formula	method	remark	result
WC (11-20) [P-6m2] covered by Zr3GeO8 (101) [I-42m]	r2SCAN+rVV10	this method missed its lab check	static permittivity of the film's bulk crystal along the normal 24.4; electronic permittivity of the film's bulk crystal along the normal 4.86
La4Rh3/SiGe (100)	r2SCAN with HSE06 band edges	this method failed its lab check	electron barrier 0.33 eV; hole barrier 0.71 eV
YVO4 (100) [I41/amd]/CdSe (10-10) [P63mc] interface	r2SCAN+rVV10 with HSE06 band edges	-	valence offset (film less substrate) -2.99 eV; conduction offset (film less substrate) 0.01 eV
interface of Al0.125Ga0.875N with GaN (substrate: ZnO(0001))	HSE06 + SOC	-	electron barrier from the first layer into the second -0.139 eV; calculated first layer's gap 3.247 eV; calculated second layer's gap 3.036 eV